{"compound": "alpha-NbO5P", "method": "DFT (r2SCAN)", "volumetric mass density [g/cm³]": 4.00, "E_compound − E_competing phases [meV atom⁻¹]": -37, "cohesive energy per atom [eV atom⁻¹]": 6.12}
{"compound": "MoO12Se3Y2", "space_group": "P-1", "method": "DFT (r2SCAN)", "formation energy per atom [eV atom⁻¹]": -2.07}
{"compound": "C6SiSr2Zn", "space_group": "P-6m2", "method": "DFT (r2SCAN)", "formation energy per atom [eV atom⁻¹]": -0.25}
{"compound": "Br2LaO", "space_group": "C2/m", "method": "r²SCAN+rVV10 with independent particles and HSE06's gap", "ε∞ (IPA)": 4.53, "Abbe number Vd": 15.7, "theoretical maximum solar cell efficiency for a film 500 nm thick [%]": 1.5, "α(589 nm) [per μm]": 0.00}
{"compound": "F3Ge", "space_group": "P2_1/c", "method": "DFT (r2SCAN)", "bulk modulus [GPa]": 22}
{"compound": "AgSrN", "space_group": "P42/mmc", "method": "DFT-PBE", "V/N [Å^3/atom]": 20.2}
{"compound": "In3Sc3Se7Sn", "space_group": "R3", "method": "r²SCAN+rVV10", "magnetization M [μ_B/atom]": 0.00}
{"compound": "BaZnSi", "space_group": "P63/mmc", "method": "DFT-PBEsol", "room-temperature resistivity [micro-ohm cm]": 67.8}
{"compound": "GaAl2AsSe3", "space_group": "Cm", "method": "r²SCAN+rVV10 with independent particles and HSE06's gap, where absorption reaches 1 per μm", "remark": "by direct transitions alone, 0.53 eV above the indirect gap", "E(α = 1 μm⁻¹) [eV]": 2.26}
{"compound": "gamma-CuI", "space_group": "F-43m", "observed": "formation enthalpy -67.8 kJ/mol (marshite, 298 K)", "method": "hybrid DFT (HSE06)", "formation energy per atom [eV atom⁻¹]": -0.38}
{"compound": "ordered RuIn0.5Ga1.5", "space_group": "C2", "method": "DFT (r2SCAN)", "V/N [Å^3/atom]": 15.2}
{"compound": "ScTe4", "space_group": "P4/mcc", "method": "r²SCAN+rVV10", "V/N [Å^3/atom]": 31.2}